Computed values

r²SCAN+rVV10 gives C20H12CuN2O4 [P21/c, monoclinic] a number of 2p electrons per nitrogen atom in filled states of 3.6, a centroid of the occupied N 2p PDOS (E_VBM = 0) of -5.39 eV, a number of 1s electrons per hydrogen atom in filled states of 0.7, a centroid of the occupied H 1s PDOS (E_VBM = 0) of -6.35 eV, a number of 3d electrons per copper atom in filled states of 9.3 and a centroid of the occupied Cu 3d PDOS (E_VBM = 0) of -2.22 eV.
r²SCAN+rVV10 gives Pb3SnCl8 [C2, monoclinic] a number of 3p electrons per chlorine atom in filled states of 5.5 and a centroid of the occupied Cl 3p PDOS (E_VBM = 0) of -2.29 eV.
DFT (r2SCAN) gives PdTi4S8 [F-43m, cubic] a number of 4d electrons per palladium atom in filled states of 9.0, a centroid of the occupied Pd 4d PDOS (E_F = 0) of -2.53 eV, a number of 3d electrons per titanium atom in filled states of 2.6, a centroid of the occupied Ti 3d PDOS (E_F = 0) of -3.35 eV, a number of 3p electrons per sulfur atom in filled states of 4.6 and a centroid of the occupied S 3p PDOS (E_F = 0) of -3.57 eV.
r²SCAN+rVV10 predicts that AuMo6Se6 [C2/m, monoclinic] has a number of 5d electrons per gold atom in filled states of 9.6, a centroid of the occupied Au 5d PDOS (E_F = 0) of -3.56 eV, a number of 4d electrons per molybdenum atom in filled states of 5.1, a centroid of the occupied Mo 4d PDOS (E_F = 0) of -2.31 eV, a number of 4p electrons per selenium atom in filled states of 4.4 and a centroid of the occupied Se 4p PDOS (E_F = 0) of -3.13 eV.
r²SCAN+U gives CuCoAlO4 [P41, tetragonal] a number of 2p electrons per oxygen atom in filled states of 5.1 and a centroid of the occupied O 2p PDOS (E_VBM = 0) of -3.32 eV.
r²SCAN+rVV10 gives TlReCl6 [R-3, rhombohedral] a number of 6s electrons per thallium atom in filled states of 2.0, a centroid of the occupied Tl 6s PDOS (E_F = 0) of -3.74 eV, a number of 6p electrons per thallium atom in filled states of 0.7, a number of 5d electrons per rhenium atom in filled states of 4.8, a centroid of the occupied Re 5d PDOS (E_F = 0) of -3.87 eV and a number of 3p electrons per chlorine atom in filled states of 5.3.
DFT (r2SCAN) gives V3Ir4Zn [P4/mmm, tetragonal] a number of 3d electrons per vanadium atom in filled states of 3.8, a centroid of the occupied V 3d PDOS (E_F = 0) of -2.43 eV, a number of 5d electrons per iridium atom in filled states of 8.0, a centroid of the occupied Ir 5d PDOS (E_F = 0) of -3.42 eV, a number of 3d electrons per zinc atom in filled states of 10 and a centroid of the occupied Zn 3d PDOS (E_F = 0) of -7.28 eV.
DFT (r2SCAN) gives orthorhombic BiF3 a number of 6s electrons per bismuth atom in filled states of 1.9, a centroid of the occupied Bi 6s PDOS (E_VBM = 0) of -6.97 eV, a number of 6p electrons per bismuth atom in filled states of 0.9, a centroid of the occupied Bi 6p PDOS (E_VBM = 0) of -3.96 eV, a number of 2p electrons per fluorine atom in filled states of 5.6 and a centroid of the occupied F 2p PDOS (E_VBM = 0) of -2.57 eV.
DFT (r2SCAN) gives MgPdZn [Imma, orthorhombic] a number of 4d electrons per palladium atom in filled states of 9.6, a centroid of the occupied Pd 4d PDOS (E_F = 0) of -3.31 eV, a number of 3d electrons per zinc atom in filled states of 10 and a centroid of the occupied Zn 3d PDOS (E_F = 0) of -7.53 eV.
DFT (r2SCAN) gives Ba3Ti3O6(BO3)2 [P-62m] a number of 5p electrons per barium atom in filled states of 5.9, a centroid of the occupied Ba 5p PDOS (E_VBM = 0) of -10.80 eV, a number of 3d electrons per titanium atom in filled states of 2.0, a centroid of the occupied Ti 3d PDOS (E_VBM = 0) of -3.17 eV, a number of 2p electrons per boron atom in filled states of 1.1 and a centroid of the occupied B 2p PDOS (E_VBM = 0) of -4.66 eV.
DFT (r2SCAN) gives BaZnBe2(BO3)2F2 [P-3, trigonal] a number of 2p electrons per oxygen atom in filled states of 5.0, a centroid of the occupied O 2p PDOS (E_VBM = 0) of -2.85 eV, a number of 2p electrons per fluorine atom in filled states of 5.7 and a centroid of the occupied F 2p PDOS (E_VBM = 0) of -3.60 eV.
r²SCAN+U predicts that Sr2VMoO6 [P2/m] has a number of 3d electrons per vanadium atom in filled states of 3.1, a centroid of the occupied V 3d PDOS (E_VBM = 0) of -2.82 eV, a number of 4d electrons per molybdenum atom in filled states of 3.7, a centroid of the occupied Mo 4d PDOS (E_VBM = 0) of -5.27 eV, a number of 2p electrons per oxygen atom in filled states of 5.1 and a centroid of the occupied O 2p PDOS (E_VBM = 0) of -4.29 eV.
r²SCAN+rVV10 gives Hg2BrF2 [P-1, triclinic] a number of 5d electrons per mercury atom in filled states of 9.9, a centroid of the occupied Hg 5d PDOS (E_VBM = 0) of -5.02 eV, a number of 4p electrons per bromine atom in filled states of 5.5, a centroid of the occupied Br 4p PDOS (E_VBM = 0) of -1.53 eV, a number of 2p electrons per fluorine atom in filled states of 5.7 and a centroid of the occupied F 2p PDOS (E_VBM = 0) of -3.37 eV.
DFT (r2SCAN) predicts that BiMgF5 [Immm] has a number of 6s electrons per bismuth atom in filled states of 1.9, a centroid of the occupied Bi 6s PDOS (E_VBM = 0) of -7.13 eV, a number of 6p electrons per bismuth atom in filled states of 0.9, a centroid of the occupied Bi 6p PDOS (E_VBM = 0) of -4.01 eV, a number of 2p electrons per fluorine atom in filled states of 5.7 and a centroid of the occupied F 2p PDOS (E_VBM = 0) of -2.37 eV.
DFT (r2SCAN) gives MnPt6Au [P4/mmm, tetragonal] a number of 3d electrons per manganese atom in filled states of 5.5, a centroid of the occupied Mn 3d PDOS (E_F = 0) of -2.88 eV, a number of 5d electrons per platinum atom in filled states of 9.0, a centroid of the occupied Pt 5d PDOS (E_F = 0) of -3.27 eV, a number of 5d electrons per gold atom in filled states of 9.7 and a centroid of the occupied Au 5d PDOS (E_F = 0) of -4.43 eV.
DFT (r2SCAN) predicts that La7Ni3 [P63mc, hexagonal] has a number of 5d electrons per lanthanum atom in filled states of 2.3, a centroid of the occupied La 5d PDOS (E_F = 0) of -1.39 eV, a number of 4f electrons per lanthanum atom in filled states of 0.2, a centroid of the occupied La 4f PDOS (E_F = 0) of -1.26 eV, a number of 3d electrons per nickel atom in filled states of 8.8 and a centroid of the occupied Ni 3d PDOS (E_F = 0) of -2.06 eV.
DFT (r2SCAN) gives YMn4Ge6 [I-42m, tetragonal] a number of 4p electrons per germanium atom in filled states of 2.8 and a centroid of the occupied Ge 4p PDOS (E_F = 0) of -3.43 eV.
DFT (r2SCAN) predicts that Sr2RhZn3Ga4 [P-4m2, tetragonal] has a number of 4p electrons per gallium atom in filled states of 2.8 and a centroid of the occupied Ga 4p PDOS (E_F = 0) of -2.60 eV.
DFT (r2SCAN) predicts that Y3RuAg [C2/m, monoclinic] has a number of 4d electrons per yttrium atom in filled states of 2.0, a centroid of the occupied Y 4d PDOS (E_F = 0) of -1.73 eV, a number of 4d electrons per ruthenium atom in filled states of 7.5, a centroid of the occupied Ru 4d PDOS (E_F = 0) of -2.09 eV, a number of 4d electrons per silver atom in filled states of 9.8 and a centroid of the occupied Ag 4d PDOS (E_F = 0) of -5.09 eV.
DFT (r2SCAN) gives La3IrO7 [Cmcm, orthorhombic] a number of 2p electrons per oxygen atom in filled states of 4.8 and a centroid of the occupied O 2p PDOS (E_VBM = 0) of -3.07 eV.
DFT (r2SCAN) gives Mg3Au4In7 [C2/m, monoclinic] a number of 5d electrons per gold atom in filled states of 9.7, a centroid of the occupied Au 5d PDOS (E_F = 0) of -5.09 eV, a number of 5s electrons per indium atom in filled states of 1.3, a centroid of the occupied In 5s PDOS (E_F = 0) of -5.23 eV, a number of 5p electrons per indium atom in filled states of 2.2 and a centroid of the occupied In 5p PDOS (E_F = 0) of -3.54 eV.
DFT (r2SCAN) predicts that ScCo2 [Fd-3m] has a number of 3d electrons per scandium atom in filled states of 2.0, a centroid of the occupied Sc 3d PDOS (E_F = 0) of -2.24 eV, a number of 3d electrons per cobalt atom in filled states of 7.8 and a centroid of the occupied Co 3d PDOS (E_F = 0) of -2.46 eV.
r²SCAN+rVV10 predicts that C4H6O2N2 [P21/c, monoclinic] has a number of 2p electrons per nitrogen atom in filled states of 3.7 and a centroid of the occupied N 2p PDOS (E_VBM = 0) of -5.03 eV.
r²SCAN+rVV10 predicts that C14H15NO4 [C2/c, monoclinic] has a number of 2p electrons per nitrogen atom in filled states of 4.2 and a centroid of the occupied N 2p PDOS (E_VBM = 0) of -7.01 eV.